ZnCdHg4Se2Te4 (C2) by PET-OMAD-S (machine-learned potential) (remark: doubtful: it relaxed to a cell whose proportions differ from the given one's by over 8%) => V/N 28.0 Å3/atom
La2Pd2Pt4Ga (C2, #5) by rMS-RPBEl (remark: doubtful: it includes the strain energy of another functional's geometry) => enthalpy of formation -0.91 eV per atom
Ba5SnS6 (C2/m, #12), Ba(i)⁰, 36-atom cell by r2SCAN meta-GGA => theoretical largest eigenvalue gap in the neighborhood of the Fermi level 0.837 eV, theoretical gap between the highest occupied and lowest unoccupied levels 0.837 eV
Ca3Sc2HfAs6 (C2/m, #12), (010) facet, 11.8 Å film by optPBE-vdW (remark: doubtful: it includes the strain energy of another functional's geometry) => γ_surf 0.90 J m⁻²
nickel(II) dicyanamide (NiC4N6) (P42/mnm, #136), Ga(C), 1 in 16 by r2SCAN+rVV10 => net spin magnetisation per cell 7 μ_B, maximum local spin moment 1.671 μ_B
U3Pd3Sb4 (I-43d, #220), Si(Sb), 1 in 16 by mTASK => net spin magnetisation per cell 25 μ_B, maximum local spin moment 2.260 μ_B
Mg3Sc3Rh2 (P-62m, #189), Hf(Sc), 1 in 9 by r2SCAN meta-GGA => a-axis length 7.551 Å, c-axis lattice parameter 3.209 Å, mean distance between the dopant and its 12 nearest neighbours 3.022 Å, volumetric strain based on volume per atom -0.116 %
Fe3Ni3Pd2 (Cmmm, #65) by LAK (remark: doubtful: it includes the strain energy of another functional's geometry) => ΔE_mix vs. Cmmm Fe3Pd5 and Cmmm Fe3Ni5 32.31 meV per atom